First-principles data

r2SCAN+rVV10 gives the band of the Si-O stretch of OH bonded to Hf and Si (mixed with the torsion of OH bonded to Si; 2 modes per cell) at the reacting site before the step Hf-O-H* + SiCl4 → Hf-O-SiCl3* + HCl (earlier: HfCl4 binds at O-H and loses Cl as HCl, then H2O replaces the grafted group's Cl with OH, releasing HCl (three times)) on α-cristobalite SiO2(101) with a single-silanol density of 4.9 nm⁻² (1.6 nm² surface cell) (remark: such values missed their lab check in r2SCAN+rVV10) a position of the band's lowest-lying mode in the harmonic approximation of 839 cm^-1, a ν̃_harm of the band's highest-wavenumber component of 857 cm^-1, a band position in the harmonic approximation with the electric vector perpendicular to the surface of 856 cm^-1 and a harmonic vibrational frequency (E ∥ surface) of 841 cm^-1.